Formula & System & Method & Remark & Result \\
\hline
the reaction HCOOH* → HCO* + OH* on Ru(10-15) precovered with 1.2 dmpd per nm² & 1.69 nm² cell, dmpd: 2,4-dimethylpentadienyl & optB88-vdW//rev-vdW-DF2 & the same calculation in rev-vdW-DF2 missed its lab check on clean surfaces' barriers & energy barrier for the surface reaction from the adsorbed initial state 0.39 eV; reverse activation barrier from the separately adsorbed products 1.31 eV \\
CHOH* → HCO* + H* on the Al-terminated Ni2Al3(10-11) surface & - & RPBE//rev-vdW-DF2 & - & energy barrier for the surface reaction from the adsorbed initial state 0.81 eV \\
reaction Ni(CH2CHCH2)(Cp)* → Ni(CH2CHCH2)* + (Cp)* on Al/Ni-terminated NiAl(110) precovered with 12.8 Al per nm² & 0.94 nm² cell & rev-vdW-DF2 & this method missed its lab check on clean surfaces' barriers; the surface itself rearranges; the barrier may be far too high, as the path may not begin at the reactant's lowest pose; the saddle has no imaginary mode on a rigid slab; DFT didn't follow the whole path & energy barrier for the surface reaction from the adsorbed initial state 1.07 eV; reverse activation barrier from the separately adsorbed products 2.15 eV \\
the reaction Al(C2H5)2Cl* → Al(C2H5)2* + Cl* on Al/Ru-terminated RuAl(110) & - & optB88-vdW//rev-vdW-DF2 & the same calculation in rev-vdW-DF2 missed its lab check & energy barrier for the surface reaction from the adsorbed initial state 0.29 eV; E_TS − E(gas-phase reactant) -2.00 eV \\
CCHCHCHCO* dissociation to CCHCHCHC* + O* at the (100) surface of rhodium & - & rev-vdW-DF2 & this method missed its lab check & energy barrier for the surface reaction from the adsorbed initial state 0.95 eV \\
the reaction CH2CNCCH2* → CH2CNCCH* + H* on Co/Si-terminated CoSi2(110) & - & optB88-vdW//rev-vdW-DF2 & the same calculation in rev-vdW-DF2 missed its lab check & energy barrier for the surface reaction from the adsorbed initial state 0.98 eV \\
reaction NiCp(NO)* → Ni(NO)* + (Cp)* on Ni-terminated δ-Ni2Si(100) (axes b < a < c) precovered with 2.9 N(CH3)2 per nm² & 1.05 nm² cell & RPBE//rev-vdW-DF2 & the layer rearranges into a higher form than its reference, and a lower one may exist; an adsorbate's ring lies on the surface, and has nearly left its metal; the barrier may be too high, as the path starts above the reactants' lowest state; a lower path, on which other bonds change too, may exist & energy barrier for the surface reaction from the adsorbed initial state 1.59 eV \\
dissociation of adsorbed CH3OH to adsorbed CH2OH and H on Ir(211) with 1.6 preadsorbed acetylacetonate ligands per nm² & 1.82 nm² cell, acac: acetylacetonate & r²SCAN+rVV10//rev-vdW-DF2 & the same calculation in rev-vdW-DF2 missed its lab check on clean surfaces' barriers; the layer has a lower arrangement that the search missed; the layer rearranges into a higher form than its reference, and a lower one may exist; the search may have missed a lower arrangement of the layer & energy barrier for the surface reaction from the adsorbed initial state 0.71 eV; reverse activation barrier from the separately adsorbed products 1.36 eV \\